Calculated properties

monoclinic In3AlN2P2 [Cm] by optB88-vdW => average DOS within approximately ±0.2 eV of the Fermi level 0.082 states/eV per atom
tetragonal Fe4Co5 [I4/mmm] by DFT (r2SCAN) => average DOS within approximately ±0.2 eV of the Fermi level 0.604 states/eV per atom, spin polarization P close to the Fermi level -53.38 %, GH 111.0 GPa, polycrystalline Young's modulus (Hill) 279.6 GPa, elastic modulus C11 294.1 GPa, elastic modulus C12 145.2 GPa
Ru2CoSn [F-43m], on the lattice of Fe2CoSn by DFT (r2SCAN) => average DOS within approximately ±0.2 eV of the Fermi level 0.570 states/eV per atom, mean carrier speed at the Fermi energy 4.085 10⁵ m/s, spin polarization P close to the Fermi level -6.47 %, largest atomic spin magnetic moment 1.738 μB
hexagonal MoN [P63/mmc], +1.6% [1-100] uniaxial strain by DFT (r2SCAN) => average DOS within approximately ±0.2 eV of the Fermi level 0.365 states/eV per atom, elastic strain energy 4.160 meV per atom, σ_uniaxial (tensile > 0) 8.217 GPa
orthorhombic TiCo2PtAl2 [Amm2], fixed TiCo2NiAl2 cell by MS-B86bl => average DOS within approximately ±0.2 eV of the Fermi level 0.320 states/eV per atom, spin polarization P close to the Fermi level 74.78 %, largest atomic spin magnetic moment 1.046 μB
orthorhombic Mn4GaAl [Cmmm] by optB88-vdW => average DOS within approximately ±0.2 eV of the Fermi level 1.016 states/eV per atom
tetragonal SrPd2SnP [I4mm], under biaxial strain of +2.4% in the (001) plane, other dimensions fixed by DFT-PBEsol => average DOS within approximately ±0.2 eV of the Fermi level 0.453 states/eV per atom, elastic strain energy 13.24 meV per atom, average of the two in-plane principal stresses (tension taken as positive) 4.231 GPa
ScSnH5 [Immm] by DFT-PBEsol => average DOS within approximately ±0.2 eV of the Fermi level 0.127 states/eV per atom
MoFeIr2 [P4/mmm], +2.4% uniaxial strain along [001] by optB86b-vdW => average DOS within approximately ±0.2 eV of the Fermi level 0.755 states/eV per atom, mean carrier speed at the Fermi energy 3.997 10⁵ m/s, elastic strain energy 9.669 meV per atom, σ_uniaxial (tensile > 0) 9.486 GPa
tetragonal YPt2B2C [I4/mmm], +2% strain along the [001] axis, no transverse cell relaxation by mBEEF => average DOS within approximately ±0.2 eV of the Fermi level 0.340 states/eV per atom
tetragonal TaPdHg2 [P4/mmm], fixed ZrPdHg2 cell by TPSS => average DOS within approximately ±0.2 eV of the Fermi level 1.080 states/eV per atom
tetragonal MgLaIrGe2 [I-4m2], +1.2% [001] uniaxial strain by rMGGAC => average DOS within approximately ±0.2 eV of the Fermi level 0.399 states/eV per atom
orthorhombic Mg2La3Sn [Cmmm], +1.2% [010] uniaxial strain by DFT-PBEsol => average DOS within approximately ±0.2 eV of the Fermi level 0.962 states/eV per atom, elastic strain energy 0.425 meV per atom, σ_uniaxial (tensile > 0) 0.424 GPa
tetragonal Co7Ir [P4/mmm] by DFT-PBEsol => average DOS within approximately ±0.2 eV of the Fermi level 1.243 states/eV per atom, spin polarization P close to the Fermi level -63.90 %, largest atomic spin magnetic moment 1.827 μB
monoclinic PtZrSe3Te [Pm] by DFT (LDA) => average DOS within approximately ±0.2 eV of the Fermi level 0.205 states/eV per atom
tetragonal V2Si [I4/mcm], fixed Ta2Si cell by AM05 => average DOS within approximately ±0.2 eV of the Fermi level 1.208 states/eV per atom
YZn2O6 [P-31m] by DFT (LDA) (remark: doubtful: the cells may be in different spin or electronic states, so their differences needn't come from the stated change) => average DOS within approximately ±0.2 eV of the Fermi level 1.401 states/eV per atom
rhombohedral Ge3Te4 [R-3m], at a pressure of 3 GPa by rev-vdW-DF2 (remark: doubtful) => average DOS within approximately ±0.2 eV of the Fermi level 0.522 states/eV per atom
hexagonal MoNi2 [P6/mmm] by WC => average DOS within approximately ±0.2 eV of the Fermi level 0.903 states/eV per atom, mean carrier speed at the Fermi energy 3.878 10⁵ m/s
LaBi2 [Cmmm] by SG4 => average DOS within approximately ±0.2 eV of the Fermi level 0.527 states/eV per atom
tetragonal Hf3FeRh2 [P4/mmm], biaxial ε∥ = +2.4%, (001) plane by WC => average DOS within approximately ±0.2 eV of the Fermi level 0.722 states/eV per atom, spin polarization P close to the Fermi level 22.84 %, largest atomic spin magnetic moment 1.032 μB
Zr5MoSi4 [P4/m] by LDA+SOC => average DOS within approximately ±0.2 eV of the Fermi level 0.493 states/eV per atom
Zr2MoGe2Si4 [C222] by DFT (LDA) => average DOS within approximately ±0.2 eV of the Fermi level 0.279 states/eV per atom
cubic RuFeCoGa [F-43m] by DFT-PBEsol => average DOS within approximately ±0.2 eV of the Fermi level 0.737 states/eV per atom, mean carrier speed at the Fermi energy 2.086 10⁵ m/s, spin polarization P close to the Fermi level 31.97 %, largest atomic spin magnetic moment 2.739 μB
Co2Pt5Ni3 [C2/m], +0.8% biaxial strain in the (001) plane by r2SCAN-L => average DOS within approximately ±0.2 eV of the Fermi level 1.057 states/eV per atom, spin polarization P close to the Fermi level -58.86 %, largest atomic spin magnetic moment 1.967 μB
monoclinic Pd3Cu7 [C2/m], +2.4% [001] uniaxial strain by DFT-PBEsol => average DOS within approximately ±0.2 eV of the Fermi level 0.348 states/eV per atom, elastic strain energy 3.694 meV per atom, σ_uniaxial (tensile > 0) 3.641 GPa
tetragonal Cs3O4F [I4/mmm], at a pressure of 4 GPa by SCAN+rVV10 => average DOS within approximately ±0.2 eV of the Fermi level 1.223 states/eV per atom
hexagonal CSe2 [P63/mmc] by TPSS => average DOS within approximately ±0.2 eV of the Fermi level 0.588 states/eV per atom
monoclinic Sc4SnSbTe2 [P2/m] by r2SCAN-L => average DOS within approximately ±0.2 eV of the Fermi level 0.353 states/eV per atom
D019 Ti3In [P63/mmc], +1% biaxial strain in the (0001) plane, other dimensions held by DFT (LDA) => average DOS within approximately ±0.2 eV of the Fermi level 1.065 states/eV per atom
tetragonal MgTiZn [P4/nmm], fixed MgHfZn cell by hybrid DFT (HSE06) => average DOS within approximately ±0.2 eV of the Fermi level 0.525 states/eV per atom
NbMoS4, two-dimensional structure by GFN1-xTB (tight binding) => average DOS within approximately ±0.2 eV of the Fermi level 0.848 states/eV per atom